First-principles data

Compound, Space group, Method, Mixing energy relative to Sc2GeSiO7 and Lu2GeSiO7 in the Cm structure [meV per atom]
triclinic ScLuGeSiO7, "P1, No. 1", PBEsol, -0.910